Within DD-r2SCAN, P substituting for O (P_O) in monoclinic hafnium oxide (3-fold Hf-coordinated O site, mean distance 2.08 Å, total magnetic moment 1 μB for q = +6 and 0 μB for q = +5, metastable configuration for q = +5) (remark: it has rearranged away from the named sites; one charge is never the lowest (negative U); an unsure charge correction; such values missed their lab check) is found to have a vertical emission energy if radiative (electron capture at charge +6) of 2.40 eV.